DFT results

compound; symmetry; functional; remark; log₁₀ D*_Ag (600 K, perfect crystal, value or upper limit) [log₁₀ of cm²/s]
rhombohedral KAgBr3; R-3c, No. 167; PET-MAD corrected by r2SCAN+rVV10, by classical dynamics; an upper limit; -8.31